When tetragonal Au2YSi2 (103) (No. 139) is calculated with r2SCAN, the work function is 4.44 eV.
We ran PBEsol+DMFT at 600 K with a fixed double counting on NiTi3S6 (R-3) and found that its magnetic-ion PDOS normalized to the total DOS at the poorer DMFT gap edge (0 when the gap is absent or determined by a wide band) is 0.0 %.
When rhombohedral WNa3Br6 (No. 148) is calculated with HSE06, the computed VBM–CBM gap is 3.11 eV.
We ran r2SCAN on GaGe2 (I41/amd) and found that its volume is 23.1 Å3/atom.